Calculated properties

When a neutral titanium-on-tantalum antisite defect (Ti_Ta) in Hf2TiTaN (space group P4/mmm, #123) (30-atom cell) is calculated with hybrid DFT (HSE06), the mean density of states in a window of roughly ±0.4 eV centred on E_F is 0.515 states/eV per atom. When ordered YIn0.5Al0.5N2 (space group Pm, #6) is calculated with DFT (r2SCAN), the computed widest DOS gap near the Fermi level E_F is 1.331 eV and the computed highest occupied to lowest unoccupied eigenvalue gap is 1.331 eV. We ran DFT (PBEsol) on copper at the zinc position (Cu_Zn) (site 3 of 4) in ordered ZnS0.75Se0.25 (space group R3m, #160) (1 in 16) (remark: doubtful) and found that its total magnetic moment per cell is 0.471 μ_B and its maximum spin magnetic moment on a single atom is 0.139 μ_B. We ran DFT (r2SCAN) on the (010) surface of InGaSb2 (space group Pmn21) (18.0 Å film) and found that its mean distance to the closest neighbouring atom is 2.707 Å, its film thickness (nucleus to nucleus) is 16.04 Å and its minimum atomic pair distance r_min is 2.666 Å. When the (100) surface of NbNiSi (space group P4/nmm) (7.1 Å film) is calculated with hybrid DFT (HSE06), the mean density of states in a window of roughly ±0.2 eV centred on E_F is 0.617 states/eV per atom. When carbon at the nitrogen position (C_N) (site 7 of 8) in ordered In0.25Ga0.25Al0.5N (space group P3m1, #156) (1 in 24) is calculated with hybrid DFT (HSE06) (remark: doubtful: the run may have ended in a false, metastable or unconverged electronic or spin state), the computed widest DOS gap near the Fermi level E_F is 1.251 eV, the total magnetic moment per cell is 0.000 μ_B and the maximum spin magnetic moment on a single atom is 0.000 μ_B. When the (100) facet of ZrCoBC (space group P4/nmm, #129) (10.1 Å film) is calculated with DFT (PBEsol), the mean density of states in a window of roughly ±0.2 eV centred on E_F is 0.505 states/eV per atom. We ran vdW-DF3-opt2 on the (001) facet of Ag4Zn (space group C2/m, #12) (9.0 Å film) (remark: doubtful: it includes the strain energy of another functional's geometry) and found that its surface formation energy is 1.24 J m-2. We ran rMS-RPBEl on Al substituting for Sn in Ti2Sn (space group P63/mmc) (1 in 12) (remark: doubtful: the average over energy may be far from the value at the Fermi level itself, and can even change the other way) and found that its mean density of states in a window of roughly ±0.4 eV centred on E_F is 0.858 states/eV per atom. We ran hybrid DFT (HSE06) on W substituting for Mo in La2MoO6 (space group I41/acd) (1 in 4) and found that its ΔE_sub is -0.69 eV. We ran DFT (r2SCAN) on a neutral carbon-on-silicon antisite defect (C_Si) (next to 1 C) in ordered Sn0.5Si2Ge1.5C (space group Cm, #8) (30-atom cell) (remark: doubtful: the result may have an error that comes from the set-up or the analysis) and found that its average displacement of first-nearest-neighbor atoms away from the defect site is -0.467 Å. When CsHS2O7 (space group P-1) is calculated with SevenNet-0+D3(BJ) (machine-learned potential), the cell volume per atom is 15.5 A^3/atom. We ran N12 on the (100) facet of ordered W0.5Mo0.5 (space group P4/nmm, #129) (8.9 Å film) (remark: doubtful) and found that its mean density of states in a window of roughly ±0.2 eV centred on E_F is 0.873 states/eV per atom. We ran BEEF-vdW on ordered Ta0.2Nb0.8Mo (space group P4/mmm, #123) and found that its computed bandgap is 0.00 eV. We ran rev-vdW-DF2 on WO3 (space group P21/m, #11) and found that its orientationally averaged effective hole mass (harmonic average) is 1.754 mₑ. When CsAlSe2 (space group Ama2, #40) is calculated with hybrid DFT (HSE06), the cell parameter a is 6.135 Å, the b-axis lattice constant is 13.18 Å, the cell parameter along the c axis is 7.819 Å, the ρ is 3.340 g/cm3, the mean distance to the closest neighbouring atom is 2.713 Å and the minimum atomic pair distance r_min is 2.388 Å. When Hf3PtS8 (space group P2/m) is calculated with rVV10 (remark: without LO-TO splitting), the top zone-centre optical mode is 330 1/cm. We ran vdW-DF2 on the (10-10) facet of Ba2MgF6 (space group P-3m1, #164) (9.9 Å film) (remark: doubtful: it includes the strain energy of another functional's geometry) and found that its surface formation energy is 0.76 J m-2. We ran HISS on Ag substituting for Ti in FeB-type TiSi (space group Pnma) (1 in 16) and found that its mean density of states in a window of roughly ±0.4 eV centred on E_F is 0.285 states/eV per atom. We ran hybrid DFT (HSE06) on selenium at the oxygen position (Se_O) (site 3 of 4) in hexagonal YGaO3 (space group P63cm, #185) (1 in 18) and found that its average distance from the dopant site to its nearest neighbor is 2.285 Å and its relative change in volume per atom is 5.357 %. We ran DFT (r2SCAN) on the (010) facet of Y6AuSe5 (space group C2/m, #12) (6.1 Å film) (remark: doubtful: it includes the strain energy of another functional's geometry) and found that its surface formation energy is 0.98 J m-2. When a neutral Sc-on-Sn antisite in MgSc2Sn2 (space group P4/mbm) (30-atom cell, from the pure elements) is calculated with PET-MAD-S 1.6 (machine-learned potential), the formation energy E_f is 2.31 eV. When the (001) facet of Na2IrO4 (space group C2/m, #12) (10.4 Å film) is calculated with DFT (PBEsol), the surface formation energy is 0.39 J m-2. When the (100) facet of RbKCaH4 (space group I4mm, #107) (4.4 Å film) is calculated with hybrid DFT (HSE06), the film thickness (nucleus to nucleus) is 2.589 Å and the minimum atomic pair distance r_min is 2.231 Å.